First-principles data

## amorphous InGaZnO₄ (a-InGaZnO₄), O atom (bonded to 1 In, 1 Ga and 2 Zn; to 1 Ga and 2 Zn without the defect; 3.64 Å from the defect) at an O vacancy holding one H (charge -1; as H on metal; the missing O was bonded to 1 In, 2 Ga and 1 Zn; nearest metals Ga at 1.8 Å, Ga at 2.1 Å, In at 2.3 Å, Zn at 2.4 Å and In at 3.7 Å)
DFT (r2SCAN) results
remark: such values missed their lab check; a learned potential made the glass; metals trap two of the electrons, and in HSE06 such forms are almost never as stable as charge +1
C_Q(¹⁷O): -4.25 MHz
EFG asymmetry parameter η: 0.75